First-principles data

m-HfO2, V_{Hf} center, total spin moment of 1 μB in the -1 charge state and 0 μB in the -2 charge state, with a metastable structure in the -2 charge state by DD-r2SCAN (remark: one charge is never the lowest (negative U); such values missed their lab check) -> E_em^vert (e⁻ capture, initial q = -1) 1.68 eV, optical ionization energy (vertical) for electron detrapping from charge -2 5.52 eV